[G0W0@r²SCAN, plus r²SCAN's shift by spin-orbit coupling] monazite LaO4P, single point on the r2SCAN geometry: computed least direct gap = 9.16 eV [expt.: band gap = 8.7 eV]